First-principles data

Compound & Space group & System & Method & Calculated band-gap energy [eV] \\
\hline
Ga$_2$AlP$_2$As & #119 & pressurized to 4 GPa & B3PW91 & 2.50 \\
ZrPd3Au2 & Cmmm & +2% biaxial strain in the (001) plane, other dimensions held & DFT-LDA & 0.00 \\
Ca2In3GaTe8 & Pm & +2.4% biaxial strain in the (010) plane & evGW0@r2SCAN & 1.81 \\
MgSnBr6 & R-3 & -1.5% biaxial strain in the (0001) plane & EV93 & 1.62 \\